{"formula": "YMgPt2Si2", "sg": "P-3m1", "xc": "r2SCAN", "remark": "metallic, and in good metals electrons carry most of the heat", "electronic heat conductivity λ_e at 300 K by the Wiedemann–Franz–Lorenz law [W/m·K]": 35, "K/G": 2.30, "longitudinal sound velocity v_L [km/s]": 4.88, "shear-wave speed c_s [km/s]": 2.56, "Debye sound velocity v_D [km/s]": 2.87, "θ_D [K]": 329, "minimum lattice thermal conductivity κ_min [W/m·K]": 0.83}
{"formula": "Zr8Ir", "sg": "I4/mmm", "xc": "r2SCAN", "nearest-neighbour bond length d(Zr–Ir) [Å]": 2.90, "first-neighbor distance r(Zr–Zr) [Å]": 3.04}
{"formula": "GdFeON", "sg": "Pca21", "xc": "r2SCAN", "heat of formation [eV/atom]": -1.82}
{"formula": "SrCo2(AsO4)2", "sg": "R-3", "xc": "r2SCAN+U", "Weiss temperature [K]": 36}
{"formula": "Ru(SO4)2", "sg": "C2/m", "xc": "HSE06", "computed VBM–CBM gap [eV]": 2.79}
{"formula": "Co3O2F4", "sg": "P-1", "xc": "r2SCAN+U", "electron mass in a direction 24° away from the perpendicular to the b–c plane [m₀]": 24}
{"formula": "LaIn3", "sg": "Pm-3m", "xc": "r2SCAN", "atomic volume [Å³/atom]": 27.1}
{"formula": "LaPdAl3", "sg": "I-4m2", "xc": "r2SCAN", "heat of formation [eV/atom]": -0.67}
{"formula": "potassium nitrate phase IV", "sg": "Pnma", "xc": "r2SCAN shifted to the HSE06 gap", "refractive index for 589 nm light polarised parallel to the a-axis": 1.50, "refractive index along the b axis at 589 nm": 1.67, "refractive index n_c at 589 nm": 1.56, "observed": "refractive index = 1.335 (at 589 nm, lower of two listed indices)"}
{"formula": "La2NiSiN", "sg": "P21/m", "xc": "r2SCAN", "average imaginary part of the interband relative permittivity (800–2500 nm)": 21}
{"formula": "CaZr(SO4)3", "sg": "R3c", "xc": "r2SCAN", "energy above hull (E_hull) [meV/atom]": 2, "cohesive energy (E_coh) [eV/atom]": 5.15, "density [g cm⁻³]": 2.53}
{"formula": "CaAg2HfF8", "sg": "Pmmm", "xc": "r2SCAN", "average atomic basin volume of silver from Bader analysis [Å³]": 19.5, "average atomic basin volume of calcium from Bader analysis [Å³]": 11.6, "average atomic basin volume of hafnium from Bader analysis [Å³]": 9.6, "average atomic basin volume of fluorine from Bader analysis [Å³]": 13.2}
{"formula": "Sc3MgRu2", "sg": "P4/mmm", "xc": "r2SCAN", "Sc 3d electron count per atom (filled states)": 1.9, "band center ε_3d − E_F of occupied Sc states [eV]": -1.77, "Ru 4d electron count per atom (filled states)": 7.6, "band center ε_4d − E_F of occupied Ru states [eV]": -1.94}
{"formula": "PmMnO3", "sg": "Pnma", "xc": "r2SCAN+U", "Mn site magnetic moment without 4f moments [μB]": 3.36}
{"formula": "monoclinic erbium pentaphosphate", "xc": "r2SCAN shifted to the HSE06 gap", "remark": "4f levels left out", "photon energy at which the direct absorption coefficient reaches 1 μm⁻¹ [eV]": 8.43, "computed absorption onset relative to the band gap [eV]": 0.94, "photon energy at which the direct absorption coefficient reaches 10 μm⁻¹ [eV]": 8.92, "589 nm absorption coefficient due to k-conserving transitions [per μm]": 0.00, "limiting efficiency of a 0.5-micrometre-thick solar cell based on the direct absorption spectrum [%]": 0.0}
{"formula": "SnBi3", "sg": "Pmmn", "xc": "r2SCAN+rVV10", "Fermi-level density of states g(E_F) in the presence of SOC [per eV per atom]": 0.57}